formula, case, functional, remark, shortest edge of the pseudocubic cell [Å], middle edge of the pseudocubic cell [Å], longest edge of the pseudocubic cell [Å]
"(Y, P)-codoped t-HfO₂ (P42/nmc) with dopants on 9.38% and 9.38% of cation sites, respectively", "stress-free, one quasi-random Hf26Y3P3O64 cell", DFT-HSE06, "not checked against measurements; the tetragonal cell is distorted, and is tetragonal only on average", 5.100, 5.112, 5.196
tetragonal (P42/nmc) ZrO2 with Sc on 12.5% of the cation sites and Ta on 12.5% of the cation sites, "stress-free, one quasi-random Zr24Sc4Ta4O64 cell", r²SCAN+rVV10, not checked against measurements, 5.062, 5.069, 5.197
"orthorhombic antipolar Hf₀.₅Zr₀.₅O₂ (space group No. 61, Pbca) containing calcium on 6.25% and tungsten on 6.25% of its cation sites", "stress-free, one quasi-random Hf14Zr14Ca2W2O64 cell", DFT-PBEsol, not checked against measurements, 5.015, 5.071, 5.230
antipolar orthorhombic (Pbca) Hf0.5Zr0.5O2 with Si on 6.25% of the cation sites, "clamped to the polar phase's (111) plane at +2% biaxial strain, in its own lowest orientation, one quasi-random Hf15Zr15Si2O64 cell", DFT-r2SCAN, not checked against measurements, 5.077, 5.113, 5.273
"strontium-doped HfO₂ in the polar Pca2_1 phase, Sr on 3.12% of cation sites with compensating V_O on 1.56% of O sites", "clamped to the polar phase's (001) plane at +1% biaxial strain, in its own lowest orientation, one quasi-random Hf31SrO63 cell", DFT (LDA), not checked against measurements, 4.957, 5.032, 5.245
strontium-doped tetragonal ZrO₂ (space group P42/nmc) with Sr on 3.12% of its cation sites and compensating vacancies on 1.56% of its O sites, "clamped to the polar phase's (111) plane at +3% biaxial strain, in its own lowest orientation, one quasi-random Zr31SrO63 cell", r²SCAN+rVV10, "not checked against measurements; the tetragonal cell is distorted, and is tetragonal only on average", 5.166, 5.176, 5.246
"tetragonal (P42/nmc) Hf₀.₅Zr₀.₅O₂ doped with Si on 6.25% of the cation sites, plus uncompensated vacancies on 1.56% of the O sites", "stress-free, one quasi-random Hf15Zr15Si2O63 cell", DFT-r2SCAN, "not checked against measurements; the tetragonal cell is distorted, and is tetragonal only on average", 5.046, 5.066, 5.215
antipolar orthorhombic (Pbca) ZrO2, "clamped to the polar phase's (001) plane at +1% biaxial strain, in its own lowest orientation", DFT-r2SCAN, not checked against measurements, 5.006, 5.123, 5.339
tetragonal (P42/nmc) HfO2 with Yb on 12.5% of the cation sites and compensating vacancies on 3.12% of the O sites, "stress-free, one quasi-random Hf28Yb4O62 cell", DFT (LDA), "not checked against measurements; the tetragonal cell is distorted, and is tetragonal only on average", 5.041, 5.051, 5.060
"tetragonal (P42/nmc) ZrO2 with Ce on 12.5% of the cation sites, with the dopants filling adjacent cation planes in turn, normal to the polar phase's b axis", "stress-free, Zr28Ce4O64 cell", DFT-PBEsol, -, 5.113, 5.118, 5.205
tetragonal (P42/nmc) Hf0.5Zr0.5O2 with Si on 12.5% of the cation sites, "stress-free, one quasi-random Hf14Zr14Si4O64 cell", DFT-HSE06, "not checked against measurements; the tetragonal cell is distorted, and is tetragonal only on average", 5.015, 5.045, 5.266
yttrium-doped tetragonal ZrO₂ (space group P42/nmc) with Y on 6.25% of its cation sites and compensating vacancies on 1.56% of its O sites, "clamped to the polar phase's (111) plane at 0% biaxial strain, in its own lowest orientation, one quasi-random Zr30Y2O63 cell", DFT-PBEsol, not checked against measurements, 5.082, 5.093, 5.181
antipolar orthorhombic (Pbca) HfO2 with Sc on 3.12% of the cation sites and F on 1.56% of the anion sites, "stress-free, one quasi-random Hf31ScO63F cell", DFT-r2SCAN, not checked against measurements, 5.006, 5.065, 5.228
"antipolar orthorhombic (Pbca) ZrO2 with Y on 12.5% of the cation sites and compensating vacancies on 3.12% of the O sites, with the dopants filling adjacent cation planes in turn, normal to the polar phase's a axis", "stress-free, Zr28Y4O62 cell", DFT-PBEsol, -, 5.082, 5.115, 5.251
"antipolar orthorhombic ZrO₂ (Pbca) with 3.12 cat.% Al, 3.12 cat.% Sc and charge-compensating oxygen vacancies (1.56% of O sites)", "stress-free, one quasi-random Zr30AlScO63 cell", r²SCAN+rVV10, not checked against measurements, 5.025, 5.081, 5.242
antipolar orthorhombic (Pbca) HfO2 with Ce on 37.5% of the cation sites, "stress-free, one quasi-random Hf20Ce12O64 cell", DFT (LDA), -, 5.158, 5.167, 5.241
"Te-doped t-HfO₂ (P42/nmc, 6.25% Te on cation sites)", "stress-free, one quasi-random Hf30Te2O64 cell", DFT (LDA), "not checked against measurements; the tetragonal cell is distorted, and is tetragonal only on average", 5.037, 5.043, 5.137
P21/c Hf₀.₅Zr₀.₅O₂ with 9.38% of the cations replaced by Ti, "stress-free, one quasi-random Zr15Hf14Ti3O64 cell", DFT-r2SCAN, not checked against measurements, 5.106, 5.174, 5.303
antipolar orthorhombic (Pbca) ZrO2 with Ca on 3.12% of the cation sites and Ta on 6.25% of the cation sites, "stress-free, one quasi-random Zr29Ta2CaO64 cell", DFT-PBEsol, not checked against measurements, 5.019, 5.072, 5.245
aluminum-doped tetragonal HfO₂ (space group P42/nmc) with Al on 6.25% of its cation sites and compensating vacancies on 1.56% of its O sites, "clamped to the polar phase's (001) plane at +2% biaxial strain, in its own lowest orientation, one quasi-random Hf30Al2O63 cell", r²SCAN+rVV10, "not checked against measurements; the tetragonal cell is distorted, and is tetragonal only on average", 4.997, 5.098, 5.327
tetragonal P42/nmc HfO₂ co-doped with Y on 6.25% of cation sites and F on 3.12% of anion sites, "stress-free, one quasi-random Hf30Y2O62F2 cell", r²SCAN+rVV10, "not checked against measurements; the tetragonal cell is distorted, and is tetragonal only on average", 5.086, 5.087, 5.186
"Ti:Hf₀.₅Zr₀.₅O₂ in the antipolar Pbca phase, 6.25 cation% Ti", "clamped to the polar phase's (001) plane at -1% biaxial strain, in its own lowest orientation, one quasi-random Hf15Zr15Ti2O64 cell", DFT-r2SCAN, not checked against measurements, 4.980, 5.081, 5.212
"barium-doped ZrO₂ in the polar Pca2_1 phase, Ba on 3.12% of cation sites with compensating V_O on 1.56% of O sites", "clamped to the polar phase's (001) plane at +1% biaxial strain, in its own lowest orientation, one quasi-random Zr31BaO63 cell", DFT (LDA), not checked against measurements, 4.992, 5.067, 5.284
tetragonal (P42/nmc) Hf0.5Zr0.5O2 with Gd on 6.25% of the cation sites and compensating vacancies on 1.56% of the O sites, "clamped to the polar phase's (001) plane at -2% biaxial strain, in its own lowest orientation, one quasi-random Hf15Zr15Gd2O63 cell", DFT (LDA), not checked against measurements, 4.915, 5.089, 5.109
tetragonal (P42/nmc) Hf0.5Zr0.5O2 with Y on 6.25% of the cation sites and compensating vacancies on 1.56% of the O sites, "clamped to the polar phase's (111) plane at +1% biaxial strain, in its own lowest orientation, one quasi-random Hf15Zr15Y2O63 cell", r²SCAN+rVV10, "not checked against measurements; the tetragonal cell is distorted, and is tetragonal only on average", 5.091, 5.106, 5.203
indium-doped tetragonal HfO₂ (space group P42/nmc) with In on 18.8% of its cation sites and compensating vacancies on 4.69% of its O sites, "stress-free, one quasi-random Hf26In6O61 cell", r²SCAN+rVV10, "not checked against measurements; the tetragonal cell is distorted, and is tetragonal only on average", 5.083, 5.100, 5.105
P21/c ZrO₂ with 6.25% of the cations replaced by Ge, "clamped to the polar phase's (111) plane at +2% biaxial strain, in its own lowest orientation, one quasi-random Zr30Ge2O64 cell", r²SCAN+rVV10, not checked against measurements, 4.968, 5.158, 5.305
"lutetium and tantalum co-doped Hf₀.₅Zr₀.₅O₂, monoclinic P21/c polymorph, 3.12% and 3.12% of cation sites respectively", "stress-free, one quasi-random Hf15Zr15LuTaO64 cell", DFT-r2SCAN, not checked against measurements, 5.135, 5.203, 5.312
"orthorhombic antipolar ZrO₂ (space group No. 61, Pbca) containing aluminum on 6.25% and tantalum on 6.25% of its cation sites", "stress-free, one quasi-random Zr28Al2Ta2O64 cell", DFT-r2SCAN, not checked against measurements, 5.008, 5.074, 5.235
antipolar orthorhombic (Pbca) ZrO2 with B on 12.5% of the cation sites and compensating vacancies on 3.12% of the O sites, "stress-free, one quasi-random Zr28B4O62 cell", r²SCAN+rVV10, not checked against measurements, 5.039, 5.107, 5.222
"antipolar orthorhombic ZrO₂ (Pbca) with 12.5 cat.% Al, 6.25 cat.% Ti and charge-compensating oxygen vacancies (3.12% of O sites)", "stress-free, one quasi-random Zr26Al4Ti2O62 cell", DFT (LDA), not checked against measurements, 4.949, 4.995, 5.125
"Ti:HfO₂ in the antipolar Pbca phase, 6.25 cation% Ti", "clamped to the polar phase's (111) plane at -1% biaxial strain, in its own lowest orientation, one quasi-random Hf30Ti2O64 cell", DFT (LDA), not checked against measurements, 4.918, 4.969, 5.146